Formula	System	Method	Remark	d_min(Y–X), X = any neighbouring atom [angstrom]
extra yttrium atom in organosilicate glass (SiCOH) with one methyl group per three Si	q = +1, average of the lowest-energy sites of the cells	r²SCAN	this method missed its lab check; the glass is a bond-switching model	2.06
added Y atom in a-Si:H (H content 10 at.%)	q = +3, average of the lowest-energy sites of the cells	r²SCAN	this method missed its lab check; a learned potential made the glass	2.43